First-principles data

## Ti$_{2}$Te$_{3}$S, two-dimensional (2D) nanosheet, biaxial strain ε$_{∥}$ = +3%
GGA-PBEsol results
remark: doubtful
vacuum work function: 5.18 eV

## Sc$_{4}$COCl$_{4}$, two-dimensional (2D) nanosheet
GGA-PBEsol results
vacuum work function: 4.35 eV

## Ti$_{3}$SnSe$_{8}$, two-dimensional (2D) nanosheet
GGA-PBE results
vacuum work function: 5.34 eV

## HfMoS$_{4}$, two-dimensional (2D) nanosheet
GGA-PBE results
vacuum work function: 6.27 eV

## HfZrBi$_{2}$ICl, two-dimensional (2D) nanosheet
rev-vdW-DF2 results
vacuum work function: 4.54 eV

## TiReS$_{4}$, two-dimensional (2D) nanosheet, biaxial strain ε$_{∥}$ = +0.75%
PBEsol+SOC results
vacuum work function: 5.84 eV

## Mn$_{2}$SbPSe$_{6}$, two-dimensional (2D) nanosheet
GGA-PBE results
remark: not the ground state; doubtful
vacuum work function: 4.39 eV

## CuI$_{2}$, two-dimensional (2D) nanosheet
GGA-PBEsol results
vacuum work function: 5.67 eV